formula  symmetry  theory  θ_D^el [K]
orthorhombic Sr₂YScNi₄Zn₂  C222, No. 21  PBEsol  265.2